DFT results

Formula & Space group & System & Method & ΔHf [eV per atom] \\
\hline
Nb2Pd3Pt3 & Pmmm & 1 + 1 superlattice & MACE-MPA-0 (machine-learned potential) & -0.56 \\